Calculated properties

(101) surface of α-cristobalite SiO2 with 4.9 fluorine atoms per square nanometer, etch step (*O)2SiF2 + CF4(g) → (*O)SiF3 + *OCF3 (CF4 breaking the Si-O back bond; once the site has reacted with 1 HF), 1.63 nm² cell by HSE06-D3(BJ)//r²SCAN+rVV10 (remark: not checked against measurements) → E_ads of the reactant (negative if bound) -0.14 eV, ΔE (separated reactants → product) 0.73 eV, energy change on forming the product from the separated reactants at the most favourable site identified 0.22 eV
otherwise H-covered Si(001)-2×1 with rebonded SB steps, reaction BH3(g) → BH2* + H* (dissociative adsorption) at the two atoms of the upper terrace's last dimer (bare Si and bare Si), 4.73 nm² cell by HSE06-D3(BJ)//r²SCAN+rVV10 with a ωB97M-V cluster correction (remark: not checked against measurements) → reactant adsorption energy (negative if bound) -2.12 eV, reaction energy ΔE, separated reactants → product -2.16 eV